First-principles data

L12 Pt3Ag [Pm-3m] / PBEsol / DOS within ~0.4 eV of EF: 0.879 states/eV per atom
ScCuSi [P63/mmc] / WC / DOS within ~0.4 eV of EF: 0.487 states/eV per atom
NiAs-type AlAs / LDA / DOS within ~0.4 eV of EF: 0.239 states/eV per atom
TiV2MoN2 [Imm2] / LDA / DOS within ~0.4 eV of EF: 0.674 states/eV per atom